PET-MAD-S 1.6 (machine-learned potential) gives ordered In₀.₅GaAl₀.₅Se₃ (R3, no. 146) (under biaxial strain of +1.6% in the (0001) plane) an energy relative to the unstrained cell of 5.064 meV/atom and a mean in-plane stress, positive in tension of 2.219 GPa.
rigid-ion Morse (force field) gives BaSrTi2O6 (Amm2) (-0.5% uniaxial strain along [100]) (remark: doubtful) an energy relative to the unstrained cell of 0.127 meV/atom and a uniaxial stress, positive in tension of -0.709 GPa.